Computed values

Formula & Symmetry & Case & Method & Remark & Result \\
\hline
gold indium antimonide (AuInSb) & P3m1 & (11$\bar{2}$0)-oriented surface, 12.2 Å film & r2SCAN+SOC & - & electronic density of states near the Fermi level (within about 0.2 eV) 0.459 states/eV per atom \\
V$_6$IrAu intermetallic & Pm$\bar{3}$ & - & MS0 & - & electronic density of states near the Fermi level (within about 0.4 eV) 0.983 states/eV per atom \\
ScAgZn$_2$ intermetallic & F$\bar{4}$3m & (110)-oriented surface, 6.8 Å film & GGA-PBEsol & - & E$_{surf}$ 1.31 J/m² \\
Cd$_2$Hg$_3$S$_3$Se$_2$ & Imm2 & neutral interstitial Li ($\mathrm{Li_{i}}$), 30-atom cell, from the pure elements & rev-vdW-DF2 & doubtful: it includes the strain energy of another functional's geometry & ΔE$_f$ -0.73 eV \\